Simulation summary

When a La monovacancy paired with an interstitial H atom (V$_\text{La}$–H$_\text{i}$) in A-La$_{2}$O$_{3}$ (lowest-energy configuration for each charge state) is calculated with DFT-HSE06 (remark: the pair may not be bound; an unsure charge correction; not checked against measurements), the relaxation volume (charge state -4, electron reservoir at the VBM) is 19.6 Å3 and the trace of the relaxation volume tensor for q = -4, E$_{F}$ at the CBM is 16.2 Å3.
When splitting of chemisorbed CH$_{3}$OH into adsorbed CH$_{3}$O and a hydrogen adatom on Si-terminated TaSi$_{2}$(10-12) is calculated with r2SCAN+rVV10//rev-vdW-DF2 (remark: not checked against measurements), the energy of reaction with all species adsorbed separately is -1.28 eV.
When tetragonal (P42/nmc) Hf$_{0.5}$Zr$_{0.5}$O$_{2}$ doped with 6.25 at.% Ce (cation basis) (epitaxial constraint: polar phase (001), biaxial strain 0%, orientation of lowest energy for this phase, 1 SQS, Hf$_{15}$Zr$_{15}$Ce$_{2}$O$_{64}$) is calculated with r2SCAN+rVV10 (remark: not checked against measurements), the calculated E$_{gap}$ (counting any defect levels) is 2.74 eV.
We ran DFT-r2SCAN on N-doped m-ZrO$_{2}$ (P21/c), 3.12% of anion sites substituted, with 1.56% compensating O vacancies (in its most stable orientation for a coherent match to the (111) plane of the polar polymorph under +2% biaxial strain, Zr$_{32}$O$_{61}$N$_{2}$ supercell) (remark: not checked against measurements) and found that its smallest of the three pseudocubic lattice parameters is 4.996 Å, its length of the middle pseudocubic axis is 5.164 Å and its length of the longest pseudocubic cell edge is 5.348 Å.
We ran optB88-vdW//rev-vdW-DF2 on HCOOH* on Ru(10-11) (remark: the same calculation in rev-vdW-DF2 missed its lab check) and found that its adsorption energy E$_{ads}$ (negative = bound) is -1.06 eV and its formation energy (gas-phase references: H$_{2}$O, CH$_{4}$, H$_{2}$) is 0.84 eV.
We ran r2SCAN-D4//ωB97X-D3(BJ) on the gas-phase adduct of RhCl(PF₃)₂ with SiH₃N(CH₃)₂ preceding ligand exchange to Rh(N(CH₃)₂)(PF₃)₂ and SiH₃Cl (singlet) (remark: not checked against measurements) and found that its enthalpy relative to the separated reactants at 298 K is -118.5 kJ/mol.
We ran DFT-HSE06 on polar orthorhombic (Pca21) Hf0.5Zr0.5O2 with Y on 6.25% of the cation sites and Ta on 6.25% of the cation sites (stress-free, one quasi-random Hf14Zr14Y2Ta2O64 cell) (remark: not checked against measurements) and found that its K$_{VRH}$ is 209 GPa and its shear modulus G (VRH) is 110 GPa.
We ran HISS on N on O's site in amorphous InGaZnO4 of low density (5.53 g/cm³) (at an O site originally bonded to Ga at 1.86 Å, Zn at 1.96 Å, In at 2.11 Å) (remark: a learned potential made the glass; not checked against measurements, and a related check on crystals missed; a single hole may be bound too weakly; one site in one model) and found that its correlation energy U is 0.64 eV.
When dichlorodimethylsilane adsorbed on amorphous Al$_{2}$O$_{3}$ film surface with an areal OH density of 7.2/nm² (surface cell area 1.11 nm², p = 10 Pa) is calculated with transition-state theory on rev-vdW-DF2//r2SCAN+rVV10 (remark: not checked against measurements; one patch of a glass that a learned potential made; the slab has a lower form), the lg θ$_{eq}$ for molecular adsorption at 250 °C, with no reactions considered is -6.8.
When the etch step (*O)3SiF + PF3(g) → (*O)2SiF2 + *OPF2 (PF3 breaking the Si-O back bond) on a-SiO$_{2}$ with 4.1 surface OH sites per nm² (fourfold-coordinated Si, initially 1.58 Å from F and 1.60/1.61/1.63 Å from its O neighbors, 1.63 Å bond dissociates, 1.45 nm² simulation cell) is calculated with r2SCAN+rVV10 (remark: one patch of a glass that a learned potential made; one site of one small amorphous model; the reference surface relaxed to a lower form; the surface is metastable, as it has a lower form), the zero-point energy correction to the barrier relative to the adsorbed reactant is -0.01 eV, the change in zero-point energy from the separated reactants to the transition state is 0.01 eV, the ΔZPE_ads (before reaction) is 0.02 eV and the zero-point energy correction to the reaction energy relative to the separated reactants is 0.02 eV.
When dissociative electron ionisation of an isolated CoCl$_{2}$(C$_{2}$H$_{4}$) molecule giving neutral CoCl(C$_{2}$H$_{4}$), Cl⁺ and 2 outgoing electrons is calculated with PBE0-D3(BJ)//ωB97X-D3(BJ) (remark: not checked against measurements), the thermochemical threshold at 0 K is 15.96 eV.
We ran ωB97M-V/SMD//B3LYP-D4 on aqueous Si-N bond scission in Si(NH$_{2}$)(OH)$_{2}$-N(SiH$_{3}$)$_{2}$ (a cluster representing silicon nitride) by HF in the presence of H$_{3}$O⁺ (1 M pre-complexed etchant, +3 explicit H2O, associative route) (remark: this method missed its lab check) and found that its G$_{rel}$ of the reactant complex (RC) at 25 °C, with the infinitely separated reactants set to zero is -14.5 kJ/mol, its free energy of TS1 (Si–F formation with H transfer) relative to the isolated reactants at 25 °C is -3.6 kJ/mol, its ΔG for forming the first intermediate, an adduct, from the separate reactants at 25 °C is -41.5 kJ/mol, its free energy of the hydrogen-transfer transition state TS2 with respect to the isolated reactants at 25 °C is -15.8 kJ/mol, its G(INT2, adduct) − G(separated reactants) at 25 °C is -53.2 kJ/mol and its ΔG‡ for Si-N bond cleavage via TS3 measured from the separated reactants at 25 °C is -39.0 kJ/mol.
We ran HSE06+D3(BJ) on an interstitial H defect in the near-interface region of an amorphous HfO$_{2}$/monolayer MoS$_{2}$ stack (depth of 0.2 Å in amorphous HfO$_{2}$ from interface 1, 1 O neighbor(s) in charge state +1, 1 Hf neighbor(s) in charge state -1) (remark: one site in one model; one charge is only metastable; this method missed its lab check) and found that its Fermi level at the +1/-1 charge-state crossover, relative to the monolayer MoS$_{2}$ VBM is 2.73 eV, its transition level below conduction band of monolayer MoS2 (+1/-1) is -0.61 eV, its thermodynamic transition level ε(+1/-1) relative to the valence band maximum of amorphous HfO$_{2}$ is 3.55 eV and its CTL (+1/-1) depth below the a-HfO$_{2}$ CBM is 2.00 eV.
We ran PBE0-D3(BJ) on the gas-phase reaction Nb(vinyl)F4 → NbF4 + vinyl and found that its Nb-C bond length to the leaving ligand in the reactant is 2.119 Å, its total WMBO to the leaving ligand is 0.91, its reciprocal of the compliance constant of the bond that breaks is 233 N/m, its net charge on the dissociating ligand in the undissociated reactant from Bader analysis is -0.31 e and its electronic dissociation energy with fragments kept at their geometries in the reactant is 336 kJ/mol.
When B diffusing interstitially in Ir (space group Fm-3m) is calculated with PBEsol + harmonic transition-state theory on rescaled r2SCAN geometries and vibrations (remark: the same calculation in r2SCAN missed its lab check on diffusivities), the log₁₀ D (D in m²/s) at 100 °C is -38.7, the log₁₀ D (D in m²/s) at 400 °C is -24.1, the log₁₀ D (D in m²/s) at 800 °C is -17.4, the Arrhenius activation energy E$_{a}$ of diffusion at 400 °C is 2.43 eV and the log₁₀[D₀/(m² s⁻¹)] at 400 °C is -6.0.
We ran ωB97X-D3(BJ) on gaseous InMe3(CO)⁺ (doublet, cation of: carbonyltrimethylindium) and found that its maximum Hirshfeld spin on an individual methyl ligand is 0.79 and its carbonyl ligand Hirshfeld spin population is 0.00.
When gaseous SiH2Et2 (name: diethylsilane) is calculated with binary-encounter-Bethe (BEB) theory on Hartree-Fock orbitals with an ωB97M-V threshold (remark: not checked against measurements), the maximum total electron-impact ionization cross section is 14.9 Å² and the electron energy E$_{max}$ at peak ionization cross section is 71 eV.
We ran harmonic transition-state theory on r2SCAN+rVV10//rev-vdW-DF2 on the reaction Al(CH3)3Cl* + Cu* → Al(CH3)2Cl* + Cu(CH3)* on Al-terminated θ-CuAl2(001) (remark: the same calculation in rev-vdW-DF2 missed its lab check on barriers; the saddle is only one stage's, and another may be higher; DFT didn't follow the whole path) and found that its log10 of the reverse rate constant in s⁻¹ at 300 °C, per site at unit coverages is 5.9.
We ran HSE06 on r2SCAN geometries on a Ga atom (neighbours O at 1.86, 1.92 and 1.94 Å; nearest metal Ga at 3.09 Å; 1.55 Å from the defect) with the most spin in its sphere at an O vacancy (charge +1; the missing O was bonded to 1 In and 2 Ga; nearest metals Ga at 1.5 Å, Ga at 2.5 Å, In at 2.6 Å, In at 3.4 Å and Ga at 3.6 Å) in amorphous In-Ga oxide (In:Ga = 1:5) (remark: not checked against measurements; a learned potential made the glass; this method's Ga and In couplings were 30 to 70% too small in two measured radicals; the isotropic part lacks core polarization; this form is never the stable one in HSE06) and found that its isotropic average Tr(A)/3 of the ⁶⁹Ga hyperfine tensor is 3359 MHz, its principal value of A(⁶⁹Ga) with the smallest magnitude is 3286 MHz, its ⁶⁹Ga hyperfine coupling A$_{yy}$ (intermediate-magnitude principal value) is 3287 MHz and its ⁶⁹Ga hyperfine coupling A$_{zz}$ (largest-magnitude principal value) is 3503 MHz.
When Zr2Si (space group I4/mcm) (r2SCAN structure) is calculated with LAK + Boltzmann transport with a constant mean free path (remark: the same calculation in r2SCAN missed its lab check; a component's sign depends on the scattering that is assumed; so anisotropic that a polycrystal's value can lie far from the mean), the weak-field ordinary Hall coefficient at 295 K with the magnetic field along the a axis is -0.255 ×10⁻¹⁰ m³/C, the initial slope dρ_H/dB of the ordinary Hall resistivity at 295 K for B ∥ c (negative if electron-like) is 9.60 ×10⁻¹⁰ m³/C and the orientation-averaged normal Hall coefficient at 295 K (low field, negative for n-type conduction) is 3.03 ×10⁻¹⁰ m³/C.
When an O atom (bonded to 2 In and 2 Zn; to 2 In and 1 Zn without the defect; 3.62 Å from the defect) at an O vacancy holding one H (charge -1; as H on metal; the missing O was bonded to 1 In, 1 Ga and 2 Zn; nearest metals Zn at 2.0 Å, In at 2.1 Å, Zn at 2.3 Å, Ga at 2.4 Å and Zn at 2.9 Å) in a-InGaZnO (In:Ga:Zn = 5:1:6) is calculated with LAK on r2SCAN geometries (remark: such values missed their lab check; a learned potential made the glass; it may ionize in a larger cell; metals trap two of the electrons, and in HSE06 such forms are almost never as stable as charge +1), the electric quadrupole coupling constant C_Q of the O-17 nucleus is -2.98 MHz.
When the reaction NH3* + Cl* → NH2* + HCl* on Mo(110) precovered with 8.9 Cl per nm² (1.12 nm² cell) is calculated with optB88-vdW//rev-vdW-DF2 (remark: not checked against measurements; the layer rearranges into a higher form than its reference, and a lower one may exist), the energy of reaction with all species adsorbed separately is 0.61 eV.
We ran DFT-r2SCAN on V$_{8}$N (space group P4$_{2}$/mnm) (geometry optimized at the r²SCAN level) and found that its resistivity–mean free path product for transport along a, constant-λ approximation is 13.4 ×10⁻¹⁶ Ω m², its ρλ along the c axis at constant λ is 5.99 ×10⁻¹⁶ Ω m² and its resistivity × mean free path (constant MFP, based on direction-averaged conductivity) is 9.47 ×10⁻¹⁶ Ω m².
We ran rev-vdW-DF2 on the band of the Ge-H stretch of GeH bonded to Cl and two Si (one mode per cell) at the reacting site before the step Cl* + H* → HCl(g) (with one atom from each of two neighbouring top atoms that aren't dimerised (GeH-Cl and GeH-H); each site atom also has an outer H) on otherwise H-terminated Si(001)-2×1 (cell covering 2.4 square nanometres) and found that its harmonic vibrational wavenumber ν̃ is 1973 1/cm.